fluorine substituting for oxygen in amorphous gallium zinc oxide with Ga:Zn = 5:1, O site, d(Ga–O) = 1.79, 1.88, 1.91 Å in the defect-free cell
functional: HSE06
remark: a learned potential made the glass; not checked against measurements; one site in one model; it settled at another place or with other bonds
Fermi level, counted upwards from the conduction band minimum, at which the ion takes two electrons and parts into a neutral O vacancy and a distant ion (charge +1): -0.52 eV

substitutional Cl at the O site in low-density amorphous InGaZnO4 (ρ = 4.75 g/cm³), O site originally coordinated by three Zn at 1.95, 2.00 and 2.05 Å and one In at 2.06 Å
functional: HISS
remark: a learned potential made the glass; not checked against measurements; one site in one model; includes a lasting rearrangement of the glass
Fermi level, counted upwards from the conduction band minimum, at which the ion takes two electrons and parts into a neutral O vacancy and a distant ion (charge +1): -0.02 eV

substitutional Cl at the O site in a-InGaZnO with In:Ga:Zn = 3:2:1, first shell of the O site before the defect is introduced: Ga at 1.97 Å, In at 2.12, 2.19 and 2.22 Å
functional: HISS
remark: a learned potential made the glass; not checked against measurements; one site in one model
Fermi level, counted upwards from the conduction band minimum, at which the ion takes two electrons and parts into a neutral O vacancy and a distant ion (charge +1): -0.03 eV

substitutional F at the O site in a-InGaZnO with In:Ga:Zn = 1:4:1, O site originally coordinated by two Ga at 1.82 and 1.83 Å and one Zn at 2.02 Å
functional: r2SCAN
remark: a learned potential made the glass; not checked against measurements; one site in one model; it settled at another place or with other bonds; includes a lasting rearrangement of the glass
Fermi level, counted upwards from the conduction band minimum, at which the ion takes two electrons and parts into a neutral O vacancy and a distant ion (charge +1): 0.43 eV